At the r2SCAN+rVV10 level, the reaction O-[C3H9Si]* + Mn(iPr-amd)2 → O-Mn(iPr-amd)* + [C3H9Si]iPr-amd (Mn(iPr-amd)2 = bis(N,N'-diisopropylacetamidinato)manganese) at a full inhibitor layer of (dimethylamino)trimethylsilane (bound by SiMe3(NMe2) + H* → SiC3H9* + C2H7N; 0.7 per nm²) on methylated amorphous SiO2 with 2.8 Si-CH3/nm² and 1.4 OH/nm² (model of SiOCH) (1.45 nm² surface unit cell) (remark: one patch of a glass that a learned potential made; the slab may have a lower form) shows a Bader net atomic charge of the reacting O at the saddle point of -1.67 e, a Bader net atomic charge of the reacting Si at the saddle point of 2.99 e, a Bader net atomic charge of the reacting Mn at the saddle point of 1.41 e and a Bader net atomic charge of the reacting N at the saddle point of -1.30 e.